Computed values

Crystal; Space group; Functional; Remark; Result
SnZr2C MAX phase(0001); -; the study of adsorption in HSE06 (starting from r2SCAN's structures); -; adsorption energy E_ads of H at the HSE06 level -1.59 eV
IrNbSi(210); #62; the study of adsorption in HSE06 (starting from r2SCAN's structures); -; adsorption energy E_ads of H at the HSE06 level -0.908 eV
GaHg2AgTe4(001); #121; the study of adsorption in HSE06 (starting from r2SCAN+rVV10's structures); at this coverage; adsorption energy E_ads of H at the HSE06 level 1.36 eV
Ti2HfC3(10-12); #164; the study of adsorption in HSE06 (starting from r2SCAN's structures); -; adsorption energy E_ads of H at the HSE06 level -0.81 eV
Cu4Zr3Ge2(11-20); #189; the study of adsorption in HSE06 (starting from r2SCAN's structures); -; "adsorption energy E_ads of H at the HSE06 level -1.10 eV; HSE06 adsorption energy of OH -2.293 eV; difference in adsorption energy (H minus OH) at the HSE06 level 1.20 eV"
PdIrB(010); #43; the study of adsorption in HSE06 (starting from r2SCAN's structures); -; "adsorption energy E_ads of H at the HSE06 level -0.68 eV; adsorption energy E_ads of S at the HSE06 level -2.015 eV; ΔΔE_ads(H − S) from HSE06 hybrid DFT 1.34 eV"
La2BaTe4(100); #122; the study of adsorption in HSE06 (starting from r2SCAN+rVV10's structures); at this coverage; adsorption energy E_ads of H at the HSE06 level 1.04 eV